First-principles data

We ran DFT-PBEsol on a (001) film of hafnium dioxide (about 8 Å thick, with Zr for the outermost Hf) and found that its average nearest-neighbor distance ⟨d$_{NN}$⟩ is 2.001 angstrom, its height difference Δz between the highest and lowest atoms is 6.398 angstrom and its substituent–host NN distance in the slab is 1.959 angstrom.